First-principles data

| compound | system | functional | remark | result |
|---|---|---|---|---|
| amorphous In-Ga oxide (In:Ga = 2:1) | In atom (with a share of the trapped electrons; neighbours O at 2.17, 2.18 and 2.19 Å; nearest metal In at 2.90 Å; 3.46 Å from the defect) at interstitial H (charge -1; as a hydroxyl; nearest metals Ga at 2.4 Å, In at 2.6 Å, In at 2.6 Å, Ga at 2.8 Å and In at 2.9 Å) | LAK on r2SCAN geometries | such values missed their lab check, which had only other elements; a learned potential made the glass; metals trap two of the electrons, and in HSE06 such forms are almost never as stable as charge +1 | ¹¹⁵In quadrupolar coupling constant C_Q -342 MHz; electric field gradient asymmetry parameter 0.41 |
| amorphous In-Ga oxide (In:Ga = 1:2) | In atom (bonded to 5 O; 3.14 Å from the defect) at an O vacancy holding two H (charge +2; as one H on metal and a hydroxyl; the missing O was bonded to 1 In and 2 Ga; nearest metals Ga at 1.8 Å, In at 2.1 Å, Ga at 2.2 Å, In at 3.3 Å and Ga at 3.6 Å) | HSE06 on r2SCAN geometries | such values missed their lab check, which had only other elements; a learned potential made the glass; the structure isn't a minimum in HSE06 | ¹¹⁵In quadrupolar coupling constant C_Q -225 MHz |
| amorphous In-Ga-Zn-O (In:Ga:Zn = 5:1:6) | In atom (bonded to 5 O; 3.95 Å from the defect) at interstitial H (charge +1; as a hydroxyl; nearest metals Zn at 2.4 Å, Zn at 2.4 Å, In at 2.5 Å, Zn at 2.8 Å and In at 2.9 Å) | LAK on r2SCAN geometries | such values missed their lab check, which had only other elements; a learned potential made the glass | ¹¹⁵In quadrupolar coupling constant C_Q 191 MHz |
| amorphous form of In2O3 | In atom (bonded to 5 O; to 6 O without the defect; 2.74 Å from the defect) at an O vacancy (charge +2; the missing O was bonded to 4 In; nearest metals In at 2.1 Å, In at 2.2 Å, In at 2.3 Å, In at 2.7 Å and In at 3.5 Å) | LAK on r2SCAN geometries | such values missed their lab check, which had only other elements; a learned potential made the glass; the structure isn't a minimum in HSE06; includes a lasting rearrangement of the glass | ¹¹⁵In quadrupolar coupling constant C_Q 238 MHz |
| amorphous In-Ga-Zn oxide (In:Ga:Zn = 1:1:4) | In atom (bonded to 5 O at 2.05 to 2.15 Å), defect-free, quenched sample 1 | HSE06 on r2SCAN geometries | such values missed their lab check, which had only other elements; a learned potential made the glass | ¹¹⁵In quadrupolar coupling constant C_Q 220 MHz |
| amorphous InGaZnO4 of low density (5.53 g/cm³) | In atom (bonded to 5 O at 2.03 to 2.22 Å), defect-free, quenched sample 1 | LAK on r2SCAN geometries | such values missed their lab check, which had only other elements; a learned potential made the glass | ¹¹⁵In quadrupolar coupling constant C_Q 226 MHz |
| amorphous In-Ga-Zn-O (In:Ga:Zn = 3:1:2) | In atom (bonded to 5 O; to 6 O without the defect; 2.51 Å from the defect) at an O vacancy holding one H (charge +1; as H on metal; the missing O was bonded to 1 In, 1 Ga and 2 Zn; nearest metals Zn at 2.0 Å, Zn at 2.0 Å, In at 2.5 Å, Ga at 2.9 Å and Ga at 3.2 Å) | HSE06 on r2SCAN geometries | such values missed their lab check, which had only other elements; a learned potential made the glass | ¹¹⁵In quadrupolar coupling constant C_Q 235 MHz |
| amorphous In-Zn oxide (In:Zn = 1:2) | In atom (bonded to 4 O and 1 H; to 5 O without the defect; 1.89 Å from the defect) at an O vacancy holding two H (charge +2; as one H on metal and a hydroxyl; the missing O was bonded to 2 In and 2 Zn; nearest metals Zn at 1.9 Å, In at 2.0 Å, In at 2.3 Å, Zn at 3.0 Å and Zn at 3.5 Å) | HSE06 on r2SCAN geometries | such values missed their lab check, which had only other elements; a learned potential made the glass | ¹¹⁵In quadrupolar coupling constant C_Q -226 MHz |